Calculated properties

formula  symmetry  case  theory  result
m-ZrO2  -  substitutional Mn on the Zr site, charge 0, spin 3/2, about C1 symmetry, nucleus: Mn with 6 O at 1.84 to 2.16 Å, part of the defect and with the most spin  PBEsol on HSE06 geometries  integrated spin magnetization in the atom's Voronoi volume 2.791 electrons
4H-SiC  P63mc  Cl–Ga defect pair (Cl_C–Ga_Si), 4H polytype, charge +1, spin 1/2, on the hexagonal site of C and the hexagonal site of Si, about Cs symmetry, nucleus: Cl with 3 Si at 2.22 to 2.47 Å and 1 Ga at 2.36 Å, part of the defect, 2.47 Å from the atom with the most spin  r²SCAN on HSE06 geometries  integrated spin magnetization in the atom's Voronoi volume 0.020 electrons
diamond cubic Si  Fd-3m  Zn on Si's site next to interstitial Cr, charge 0, spin 2, about Cs symmetry, nucleus: Si with 4 Si at 2.33 to 2.41 Å and 1 Cr at 2.55 Å, 2.55 Å from the atom with the most spin  HSE06  integrated spin magnetization in the atom's Voronoi volume 0.053 electrons; s-projected spin magnetization within the atom's PAW sphere -0.004 electrons; net p-electron spin within the atom's projector augmented-wave sphere 0.004 electrons; d-projected spin magnetization within the atom's PAW sphere 0.009 electrons
InP  -  substitutional Na on the In site, charge -1, spin 1/2, about C3v symmetry, nucleus: In with 4 P at 2.55 to 2.56 Å, 6.18 Å from the atom with the most spin, mean of 3 alike  PBEsol on HSE06 geometries  integrated spin magnetization in the atom's Voronoi volume 0.006 electrons